Simulation summary

PW91 predicts that the (110) surface plane of hafnium zirconium carbide (HfZrC₂) (P4/mmm) (film thickness 9.4 Å) has an electron work function of 3.74 eV.